Simulation summary

When Sc8Se6Te3S3 (P2/m) is calculated with rev-vdW-DF2, the cell volume per atom is 24.9 Å^3/atom.